With r2SCAN, we obtain for PtCu3Al4 [P4/mmm] a density of 7.653 g/cm^3, an average nearest-neighbour interatomic distance of 2.586 Å, a unit cell dimension a of 3.089 Å, a lattice parameter c of 11.23 Å and an average nearest-neighbor distance at the 8-coordinate Pt site of 2.625 Å. Calculations on Ga5Al3N4As4 [R3m, #160] with r2SCAN yield a density of 4.933 g/cm^3, an average nearest-neighbour interatomic distance of 2.114 Å, a unit cell dimension a of 3.584 Å, a lattice parameter c of 71.28 Å and an average nearest-neighbor distance at the 4-coordinate As site of 2.349 Å. Calculations on rock-salt VN [Fm-3m, #225] with PBEsol yield a density of 6.369 g/cm^3, an average nearest-neighbour interatomic distance of 2.038 Å, a unit cell dimension a of 4.076 Å and an average nearest-neighbor distance at the 6-coordinate V site of 2.038 Å. In experiments on it, the density is 6.13 g/cm³ (298 K) and a = 4.137 Å (fcc). With r2SCAN, we obtain for PtNi3SiGe [P-6m2, #187] a density of 10.56 g/cm^3, an average nearest-neighbour interatomic distance of 2.372 Å, a unit cell dimension a of 4.073 Å, a lattice parameter c of 5.167 Å and an average nearest-neighbor distance at the 11-coordinate Pt site of 2.597 Å.